Calculated properties

| crystal | symmetry | case | method | result |
|---|---|---|---|---|
| tetragonal AcZn2VN4 | I-42m | neutral antisite Zn on the N sublattice, 32 atoms/cell | r2SCAN meta-GGA | calculated largest gap near E_F 0.736 eV; calculated energy gap between occupied and unoccupied states 0.253 eV |
| Rb2CdF2Cl2 | - | (100) thin film, approximately 9 Å thick, indexed in the ordered unit cell, with Hg on the outermost Cd sites | r2SCAN meta-GGA | calculated energy gap 3.23 eV |
| monoclinic BaCuSn(110) surface | C2/m | film thickness 8.3 Å | r2SCAN meta-GGA | DOS within ~0.2 eV of E_F 0.691 states/eV per atom |
| monoclinic La2Ru2Ir2As3P | C2 | - | OFR2 | calculated energy gap 0.00 eV |
| Ag3Cu4 | Cm | (010) surface, 5.5 Å film | r2SCAN meta-GGA | mean nearest-neighbour distance 2.479 Å; distance between the top and bottom atomic planes of the slab 4.227 Å; minimum interatomic distance 2.360 Å |
| MgAgZn2Se4 | I-42m | Hg substituting for Zn, 1 in 8 | DFT (PBEsol) | DOS within ~0.4 eV of E_F 0.502 states/eV per atom |
| orthorhombic AuAg(100) surface | Pmma | film thickness 11.9 Å | r²SCAN+SOC | DOS within ~0.2 eV of E_F 0.289 states/eV per atom |
| MgPd2Ga | P63/mmc | Al substituting for Ga, 1 in 8 | r2SCAN meta-GGA | DOS within ~0.4 eV of E_F 0.378 states/eV per atom |
| tetragonal Ag12In2Sn | I4/m | - | r2SCAN meta-GGA | DOS within ~0.4 eV of E_F 0.257 states/eV per atom; excess enthalpy over a mechanical mixture of I4/m Ag4In and I4/m Ag4Sn -0.897 meV per atom |
| monoclinic Sr3PtPd8 | C2/m | neutral interstitial Sr, 36 atoms/cell | r2SCAN meta-GGA | maximum displacement of a host atom from its unrelaxed position 1.330 Å |
| orthorhombic GeS | Amm2 | - | r²SCAN-L | DOS within ~0.4 eV of E_F 0.065 states/eV per atom |
| orthorhombic Pt6AuCu5(001) surface | Immm | film thickness 11.6 Å | r2SCAN meta-GGA | surface energy γ 2.04 J m-2 |
| orthorhombic Ti5Re2Mo | Pmm2 | - | r2SCAN meta-GGA | DOS within ~0.4 eV of E_F 1.169 states/eV per atom; Voigt–Reuss–Hill shear modulus 73.20 GPa; polycrystalline Young's modulus (Hill) 192.1 GPa; excess enthalpy over a mechanical mixture of Pmm2 Ti5Mo3 and Pmm2 Ti5Re3 -18.34 meV per atom; Poisson's ratio ν_H in the Hill approximation 0.312; longitudinal wave speed c_L in a polycrystal 5.396 km/s |
| orthorhombic TaNbW2 | Pmmm | - | DFT (PBEsol) | DOS within ~0.4 eV of E_F 0.723 states/eV per atom |
| cubic Cs3TaPo4 | I-43m | - | HSE06 hybrid DFT | calculated energy gap 1.96 eV |
| cubic Ir7Cu | Fm-3m | Li substituting for Cu, substituted fraction x = 1/4 | BLYP | DOS within ~0.4 eV of E_F 1.091 states/eV per atom |